DFT results

At the r²SCAN on HSE06 geometries level, Mn_Ga–F_N in GaN (charge -1, spin 5/2, about C1 symmetry, nucleus: Ga with 3 N at 2.00 to 2.06 Å, 3.08 Å from the atom with the most spin) (remark: the isotropic part lacks core polarization; in a test radical the isotropic part was over 25% off the all-electron value) shows an isotropic ⁶⁹Ga hyperfine coupling a of -9.94 MHz and an axial ⁶⁹Ga hyperfine coupling b (A∥ = a + 2b) of 0.94 MHz.
According to DFT-HSE06, Hᵢ–Li_Ga in monoclinic Ga₂O₃ (charge +1, spin 1, on the Ga site with 4 O at a mean 1.84 Å, about Cs symmetry, nucleus: Ga with 4 O at 1.83 to 1.86 Å, 3.26 Å from the atom with the most spin, mean of 2 alike) (remark: the isotropic part lacks core polarization) has an isotropic ⁶⁹Ga hyperfine coupling a of -9.81 MHz and an axial ⁶⁹Ga hyperfine coupling b (A∥ = a + 2b) of 0.28 MHz.
At the PBEsol on HSE06 geometries level, N on P's site next to Si on Ga's site in zinc-blende GaP (F-43m) (charge 0, spin 1/2, about Cs symmetry, nucleus: Ga with 4 P at 2.36 to 2.38 Å, 7.37 Å from the atom with the most spin, mean of 2 alike) (remark: probably depends on the cell's size; the isotropic part lacks core polarization) shows an isotropic ⁶⁹Ga hyperfine coupling a of 119 MHz and an axial ⁶⁹Ga hyperfine coupling b (A∥ = a + 2b) of 2.46 MHz.
At the r²SCAN on HSE06 geometries level, Hᵢ–O_As in GaAs (charge +1, spin 1/2, about Cs symmetry, nucleus: Ga with 4 As at 2.45 to 2.46 Å, 3.95 Å from the atom with the most spin) (remark: this charge is never the stable one; the isotropic part lacks core polarization; in a test radical the isotropic part was over 25% off the all-electron value) shows an isotropic ⁶⁹Ga hyperfine coupling a of 89.0 MHz and an axial ⁶⁹Ga hyperfine coupling b (A∥ = a + 2b) of 6.02 MHz.